Formula, Symmetry, Theory, Remark, Energy of mixing from Mo3S3Se2Te and Re3S3Se2Te in the Cm structure [meV/atom]
MoRe2S3Se2Te, "Cm, #8", HSE06+D3(BJ), doubtful: the cell and its end members may not have kept one structure, -13.01